Task: estimate the r2SCAN meta-GGA result for L11 PtAg (R-3m).
Answer: DOS within ~0.2 eV of EF 0.374 states/eV per atom, mean Fermi velocity ⟨vF⟩ 9.018 10⁵ m/s, polarization-averaged intraband plasma energy 7.181 eV, free-carrier plasma energy in the ab plane 7.876 eV, ħω_p,c 5.532 eV and direction-averaged ρλ 8.761 10⁻¹⁶ Ω m²